Computed values

HSE06 run on Th2U2N7 [Fd-3m] finished: computed energy gap = 0.00 eV
HSE06 run on IrPb₃O₇ [Cmcm, orthorhombic] finished: computed energy gap = 0.72 eV
r2SCAN+U+rVV10 run on TiNpI₆ [P3̄1m, trigonal] finished: computed energy gap = 0.73 eV
HSE06 run on Mn₂MgO₄ [I4₁/a, tetragonal] finished: computed energy gap = 2.76 eV
HSE06 run on Ni₂Se₃O₈ [C2/c, monoclinic] finished: computed energy gap = 4.61 eV
r2SCAN run on Pt₆Ni₂Mo [C2/m, monoclinic] finished: computed energy gap = 0.00 eV
HSE06 run on FeCu₃Cs₂F₁₂ [C2/m, monoclinic] finished: computed energy gap = 0.00 eV
r2SCAN+rVV10 run on C₃₂H₂₀Cu₂Mo₄N₄O₁₇ [P1̄, triclinic] finished: computed energy gap = 1.73 eV